Within PBEsol ΔSCF on r2SCAN+rVV10 geometries, a surface Hf atom (bonded to 6 O, and to N of the adsorbate; 1.6 Å below the adsorbate-free surface's top heavy atom) beside intact adsorbed imidazole on hydroxylated monoclinic HfO2 (-111) facet with 2.3 terminal OH and 2.3 μ-OH groups per nm² (at a coverage of 0.76/nm²) (remark: its lab check passed, but had no case like this; less sure for a transition metal in a compound) is found to have a core-level Hf 4f7/2 binding-energy shift (relative to the substrate's own line) of 0.17 eV.